First-principles data

When imidazole adsorbed on TiN(111), with a full layer of O in the places of the next N (coverage 1.08 per nm², intact) is calculated with rev-vdW-DF2 (remark: an idealized termination; a bond of the surface opens), the shortest bond from adsorbate N to surface Ti is 2.10 Å. When NH2 on the bare (001) surface of TiSi2 in the C54 structure (coverage 0.64 per nm², intact) is calculated with r2SCAN+rVV10 (remark: the thin slab distorts; the surface is metastable, as it has a lower form), the shortest bond from adsorbate N to surface Ti is 2.25 Å, the shortest bond from adsorbate N to surface Si is 1.86 Å and the largest-magnitude change in N-H bond length on adsorption (signed) is -0.009 Å. When atomic N adsorbed on chlorinated rutile TiO2(110), with 2.6 terminal Cl and 2.6 bridging Cl per nm² (coverage 0.87 per nm²) is calculated with r2SCAN+rVV10 (remark: at best metastable, as a reacted form is lower in r2SCAN+rVV10; a bond of the surface opens), the shortest bond from adsorbate N to surface Ti is 1.87 Å and the shortest bond from adsorbate N to surface O is 1.22 Å. When NH2 adsorbed on bare Ti(0001) (coverage 0.84 per nm², intact) is calculated with r2SCAN+rVV10 (remark: the slab's magnetism is unchecked; the slab's magnetism is probably much exaggerated; at best metastable, as a reacted form is lower in r2SCAN+rVV10), the shortest bond from adsorbate N to surface Ti is 2.16 Å and the largest-magnitude change in N-H bond length on adsorption (signed) is -0.001 Å.